First-principles data

bare Mo(110), loss peak (mostly the symmetric C-H stretch of CH3 bonded to O) in the infrared difference spectrum (after less before, reacting groups only, field normal to the surface, 20 cm-1 line width) of the step OMe* → H2C=O* + H* (earlier: OMe is adsorbed alone), 1.1 nm² cell by r2SCAN+rVV10 (remark: such values missed their lab check in r2SCAN+rVV10; the product may have lower forms) → ω$_{harm}$ 2999 cm-1